Calculated properties

- Br substituting for one Pt atom at a depth of 4.0 Å in Si-terminated PtSi(011), lattice parameters b < a < c: BEEF-vdW on rescaled rev-vdW-DF2 geometries (remark: the same calculation in rev-vdW-DF2 missed its lab check on pure metals; metastable, as a structure with a displaced host atom lies over 1 eV lower) substitution energy of Br for Pt (Br referenced to gas-phase HBr minus ½ H2, Pt to solid Pt) 5.30 eV
- Rh in place of one Ir atom in the top plane of the Ir(111) surface: rev-vdW-DF2 (remark: this method missed its lab check on pure metals) Rh_Ir defect formation energy with chemical potentials from solid Rh and solid Ir -0.13 eV, ΔE_seg (this site minus the equivalent site at 4.4 Å depth) -0.04 eV
- O-doped Ti(0001) (one substitutional O in the topmost layer), O does not stay on-site when relaxed: BEEF-vdW on rescaled rev-vdW-DF2 geometries (remark: the same calculation in rev-vdW-DF2 missed its lab check on pure metals; magnetic, but relaxed without spin; metastable, as the impurity lies lower away from the site) substitution energy ΔE_sub (O reservoir: H2O gas minus H2, Ti reservoir: solid Ti) -2.18 eV, ΔE_seg (this site minus the equivalent site at 4.5 Å depth) -1.14 eV
- Zn substituting for one Pd atom at a depth of 1.9 Å in Pd(100): r2SCAN+rVV10 on rescaled rev-vdW-DF2 geometries (remark: the same calculation in rev-vdW-DF2 missed its lab check on pure metals) Zn_Pd defect formation energy with chemical potentials from solid Zn and solid Pd -1.64 eV, ΔE_seg (this site minus the equivalent site at 3.9 Å depth) -0.06 eV